{"formula": "Co7Fe", "sg": "Immm, no. 71", "xc": "r2SCAN meta-GGA", "net magnetization [T]": 2.14, "P(EF) [%]": -67}
{"formula": "La2O6TiV", "sg": "P21/c, no. 14", "xc": "r2SCAN+U", "total magnetic moment per atom [μB per atom]": 0.00}